bare W(110), Cl atom (in ClSi; bonded to Si) of reacted SiCl2 (split into ClSi (on W) and Cl (on W)), coverage 0.88 per nm²; r²SCAN ΔSCF on r²SCAN+rVV10 geometries (remark: not checked against measurements; other products may be lower); ΔBE(Cl 2p3/2) vs. Cl bonded to Si in SiCl₂(g) (adsorbate-free surface work function Φ added) -2.27 eV; Cl 2p3/2 BE shift, initial-state part (adsorbate-free surface WF added, reference: Cl bonded to Si in gas-phase SiCl₂) 0.05 eV; electronic relaxation part of the work-function-corrected chlorine 2p3/2 XPS shift vs. Cl attached to Si in SiCl₂ vapour (Φ of the adsorbate-free surface added) -2.32 eV
grain boundary diffusion of Ru along the Σ5 (310)[001] symmetric tilt grain boundary in fcc Rh; RPBE (remark: the same calculation in r2SCAN missed its lab check; may depend on the cell's width); Em of the Ru interstitial/interstitialcy along [13̄0] 0.48 eV
Ge(111), with one H on each top Ge atom, etch step (*Ge)GeBr3 + HF(g) + H2O(g) → *GeH + GeBr3F(g) + H2O(g) (HF breaking the last Ge-Ge back bond, with H2O as the proton's relay), 1.25 nm² cell; r²SCAN+rVV10 (remark: not checked against measurements); co-adsorption energy of the two reactant molecules (negative if bound) -0.90 eV; ΔE (separated reactants → separated products) 0.52 eV; ΔE (separated reactants → adsorbed products) -0.03 eV; desorption energy E_des of both gas-phase products 0.55 eV
amorphous In-Ga-Zn-O (In:Ga:Zn = 5:1:6), Zn atom (bonded to 5 O; 3.19 Å from the defect) at interstitial H (charge +1; as a hydroxyl; nearest metals In at 2.6 Å, In at 2.6 Å, Zn at 2.7 Å, Zn at 2.7 Å and In at 3.0 Å); DFT-r2SCAN (remark: such values missed their lab check; a learned potential made the glass); ⁶⁷Zn quadrupolar coupling constant C_Q 27.1 MHz; EFG asymmetry parameter η 0.88
corundum (Al₂O₃), Ga_Al-Hᵢ associate, net spin 0 μB at charge +1 and 1 μB at charge 0, in a metastable form at charge 0; DD-r²SCAN + one-dimensional multiphonon theory with HSE06 coupling (remark: one charge is never the lowest (negative U); from an extrapolated curve; near or past the s-wave limit, so it only shows fast capture; such values missed their lab check badly, and real capture can be far faster); direct nonradiative multiphonon electron capture cross section at room temperature, initial charge state +1 3.2e-12 cm²
rock salt-type GaN:Mg,Mo (6.25% Mg, 2.08% Mo, relative to all cations), stress-free, one quasi-random Ga44Mg3MoN48 cell; DFT-r2SCAN (remark: the same calculation in HSE06 missed its lab check); calculated band-gap energy (counting any defect levels) 1.3 eV
In₂O₃ in the amorphous state, In atom (bonded to 6 O; 3.79 Å from the defect) at an O vacancy holding one H (charge +1; as H on metal; the missing O was bonded to 4 In; nearest metals In at 2.1 Å, In at 2.1 Å, In at 2.4 Å, In at 2.5 Å and In at 3.5 Å); HSE06 on r²SCAN geometries (remark: such values missed their lab check, which had only other elements; a learned potential made the glass); QCC C_Q for In-115 180 MHz
amorphous In-Zn mixed oxide with a molar In-to-Zn ratio of 5:1, O atom (neighbours In at 2.10 Å (which has 5 O), In at 2.11 Å (6 O), In at 2.19 Å (6 O); 2.38 Å from the defect) at interstitial H (charge -1; as H on metal; nearest metals In at 1.8 Å, In at 2.1 Å, In at 2.8 Å, In at 3.1 Å and In at 3.2 Å); DFT-r2SCAN (remark: not checked against measurements; a learned potential made the glass; usually not the lowest form at this charge; without the cell's charged background, about 0.2 eV higher per unit of positive charge; with the core hole its sign may differ); initial-state chemical shift of the O 1s binding energy from its mean in the defect-free film -0.89 eV; change in the atom's initial-state O 1s binding energy on introducing the defect -0.99 eV